DFT results

[r2SCAN+rVV10] CdMnS2 (space group R3m): largest atomic moment = 4.17 μB, magnetisation = 0.00 T, lead of parallel spins over the best other order = -90 meV per magnetic atom
[r2SCAN meta-GGA] manganese selenide (space group P4/nmm): largest atomic moment = 4.11 μB, magnetisation = 0.00 T, lead of parallel spins over the best other order = -353 meV per magnetic atom
[r2SCAN+rVV10] Ga2Mn2MgGe (space group P4/nmm): largest atomic moment = 3.43 μB, magnetisation = 0.00 T, size of the spin polarisation at Fermi level = 0.0 %, lead of parallel spins over the best other order = -34.5 meV per magnetic atom
[r2SCAN+U+rVV10] vanadium tetrafluoride (space group I4/mmm): largest atomic moment = 0.76 μB, magnetisation = 0.00 T, lead of parallel spins over the best other order = -31 meV per magnetic atom